First-principles data

Crystal  Space group  System  Method  Result
1T-TiSe2  -  +1.2% uniaxial strain along [11-20]  rVV10  density of states within about 0.2 eV of the Fermi level 0.337 states/eV per atom; mean Fermi velocity 3.218 10⁵ m/s; energy relative to the unstrained cell 0.973 meV/atom; uniaxial stress, positive in tension 1.172 GPa
RbBiSTe  R3m  -  PET-OMAD-S (machine-learned potential)  shear modulus (Hill average) 17.65 GPa; Young's modulus (Hill average) 44.49 GPa; elastic constant C11 56.08 GPa; elastic constant C12 15.62 GPa; elastic constant C13 20.61 GPa; elastic constant C33 52.49 GPa